## arsenic(V) sulfide [P$\bar{1}$, triclinic]
diffusion Monte Carlo on cohesion (with LDA's fixed nodes, against r²SCAN) results
DMC correction to the cohesive energy: -0.07 eV/atom

## CsBa$_{2}$Al$_{2}$F$_{11}$ [I4/mmm, tetragonal]
r2SCAN results
mass per unit volume: 4.28 g cm⁻³
formation energy ΔE$_{cp}$ relative to the most competing phases: -4 meV per atom
cohesive energy of the solid: 5.30 eV/atom

## ScCoAl [Cmcm, orthorhombic]
r2SCAN results
mass per unit volume: 4.67 g cm⁻³
formation energy ΔE$_{cp}$ relative to the most competing phases: 21 meV per atom
cohesive energy of the solid: 4.57 eV/atom
DOS at the Fermi level: 0.53 per eV per atom

## LiGeCl$_{3}$ [R3c, rhombohedral], (21$\bar{3}$1) facet
r²SCAN+rVV10 results
surface formation energy: 0.2 J m-2

## HfTi5N4 [C2/m], (100) surface
r2SCAN results
surface formation energy: 1.7 J m-2

## Co$_{2}$AlSi [Fm$\bar{3}$m, cubic]
r2SCAN results
net spin moment: 0.3 Bohr magnetons per atom

## Co$_{3}$ZnGa$_{2}$ [P6/mmm, hexagonal]
r2SCAN results
modulus of elasticity in shear: 60 GPa
elastic modulus (E): 156 GPa

## suolunite (Ca2Si2O5(OH)2·H2O) [Fdd2], (100) surface
r²SCAN+rVV10 results
remark: perhaps lowered by a distortion
surface formation energy: 0.9 J m-2

## Cd$_{2}$ZnO$_{3}$ [Imm2, orthorhombic], (100) facet
r2SCAN results
surface formation energy: 0.9 J m-2

## BaMn2F6 [P-31m]
the RPA on the spins' coupling (on r²SCAN+U's orbitals) results
remark: too small to rank the orders
RPA energy difference ΔE = E(AFM) − E(FM): 0.0 meV per magnetic atom

## La$_{16}$Al$_{13}$ [P$\bar{6}$2m, hexagonal]
r2SCAN results
formation energy per atom: -0.4 eV/atom

## KNa(OH)$_{2}$ [I4/mcm, tetragonal]
r2SCAN results
net spin moment: 0.0 Bohr magnetons per atom

## TiMoN$_{2}$ [Pmmn, orthorhombic]
r2SCAN results
mass per unit volume: 7.39 g cm⁻³
formation energy ΔE$_{cp}$ relative to the most competing phases: 51 meV per atom
cohesive energy of the solid: 6.17 eV/atom
DOS at the Fermi level: 0.17 per eV per atom

## wurtzite cadmium(II) sulfide
r²SCAN+rVV10 results
mass per unit volume: 4.79 g cm⁻³
cohesive energy of the solid: 2.99 eV/atom
experimental value: density 4.9 g/cm³ (greenockite, 298 K, specific gravity), cohesive energy 131.6 kcal/mol, or 2.853 eV per atom

## Sc$_{4}$MgGa$_{3}$ [R$\bar{3}$m, rhombohedral]
r2SCAN results
mean atomic volume: 19 A^3/atom

## CsBa2Cr2F11 [I4/mmm]
r²SCAN+U results
calculated energy band gap: 4.1 eV

## CaMn$_{3}$Ti$_{4}$O$_{12}$ [Im$\bar{3}$, cubic]
r2SCAN results
bulk modulus: 210 GPa

## CsCuCoF$_{6}$ [C2/c, monoclinic], (010) facet
r2SCAN results
remark: may be polar
surface formation energy: 0.5 J m-2

## Mg$_{4}$SiS$_{6}$ [Cc, monoclinic]
HSE06 results
calculated E$_{g}$ (direct): 3.81 eV

## HgZn$_{2}$Te$_{2}$Se [Cmc2$_{1}$, orthorhombic]
r²SCAN+rVV10 results
mass per unit volume: 6.53 g cm⁻³
formation energy ΔE$_{cp}$ relative to the most competing phases: 47 meV per atom
cohesive energy of the solid: 2.41 eV/atom

## AlTi4N3 [P63/mmc]
PBEsol+DMFT at 600 K results
minimum of the magnetic-ion character at the VBM and at the CBM (DMFT, 0 if gapless or if the gap is set by a wide band): 0.00 %

## chalcopyrite lithium indium ditelluride [I$\bar{4}$2d, tetragonal], (101) facet
r²SCAN+rVV10 results
surface formation energy: 0.5 J m-2

## Hg2CdZnS4 [I-42m]
G0W0 from r²SCAN, before the exciton results
calculated G0W0 band gap without excitonic effects: 1.46 eV

## Mg$_{3}$WN$_{4}$ [Pmn2$_{1}$, orthorhombic], (110) facet
r2SCAN results
surface formation energy: 1.3 J m-2